formula	symmetry	case	functional	result
SiGe₅Sb₈	Pm	-	LDA	electronic density of states near the Fermi level (within about 0.4 eV) 0.296 states/eV per atom
Ru₂CuP₂I₂	F4̄3m	-	PBEsol	electronic density of states near the Fermi level (within about 0.4 eV) 0.441 states/eV per atom
NbHfO₄	R3̄m	-	PBEsol	electronic density of states near the Fermi level (within about 0.4 eV) 0.242 states/eV per atom
Si7C3Ge4	R3m	-1% biaxial strain in the (0001) plane	GFN1-xTB (tight binding)	electronic density of states near the Fermi level (within about 0.4 eV) 0.115 states/eV per atom
PtMoS₄	P3̄m1	+2% [0001] uniaxial strain	PBE+D3(BJ)	electronic density of states near the Fermi level (within about 0.4 eV) 0.344 states/eV per atom; total energy per atom referenced to zero strain 0.832 meV atom⁻¹; uniaxial stress σ (positive in tension) 0.865 GPa
ReW₂NbSe₈	P3m1	+4.5% shear, axes [112̄0] and [11̄00]	PBE+D3(BJ)	electronic density of states near the Fermi level (within about 0.4 eV) 0.381 states/eV per atom; near-EF spin polarization 8.95 %; maximum site-projected spin moment 0.439 μB; total energy per atom referenced to zero strain 6.717 meV atom⁻¹; shear stress τ 2.401 GPa
VWNb₂O₈	Cmm2	-4.5% equibiaxial strain in (001), other strain components zero	LAK	electronic density of states near the Fermi level (within about 0.4 eV) 0.234 states/eV per atom; near-EF spin polarization 40.71 %; maximum site-projected spin moment 1.935 μB
Cu₂AgSb	P3m1	uniaxial ε_[112̄0] = +1.5%, ε⊥ = 0	LDA	electronic density of states near the Fermi level (within about 0.4 eV) 0.364 states/eV per atom